1. single F atom inserted into amorphous MoN, averaged over structural models, ZPE neglected: PBEsol on rescaled r2SCAN geometries (remark: not checked against measurements; for H in metallic glasses such barriers are mostly above the measured ones; a learned potential made the glass) activation energy of permeation (per atom, from F2 gas) -0.42 eV
2. B3 AlAs, Zn_Al: r2SCAN Bader charge of the Zn atom (defect charge -1) 0.60 e